Simulation summary

monoclinic Cu2MoO4 [C2/c] was studied in HSE06, where its computed least direct gap equals 2.38 eV and its computed band gap with spin-orbit coupling equals 2.33 eV.

Within HSE06, monoclinic CuHgInTe3 [Cm] is found to have a computed least direct gap of 0.55 eV and a computed band gap with spin-orbit coupling of 0.32 eV.

The (201) surface plane of orthorhombic TiNb3C4 [Cmmm] was studied in the study of adsorption in HSE06 (starting from r²SCAN's structures), where its adsorption energy of O by HSE06 equals 0.607 eV.

Within r2SCAN, cubic Sc12Ni6Ge [Im-3] is found to have a share of the equilibrium shape on {100} of 11.8 %.

Within r2SCAN, beta-yttrium trialuminide [R-3m] is found to have a shear modulus of 56 GPa and a Young's modulus of 135 GPa.

tetragonal ScZrBi [I4/mmm] was studied in r²SCAN+rVV10, where its shear modulus equals 36 GPa and its Young's modulus equals 95 GPa.

The (0001) surface of LaGaSe2 [R-3m] was studied in band alignment in G0W0 (on r²SCAN's bands), where its ionisation energy by G0W0 equals 5.15 eV and its electron affinity by G0W0 at the most stable face equals 3.51 eV.

Within r2SCAN, the (110) surface plane of triclinic NaBi4Cu3W8O32 [P-1] is found to have a surface energy of 0.56 J/m².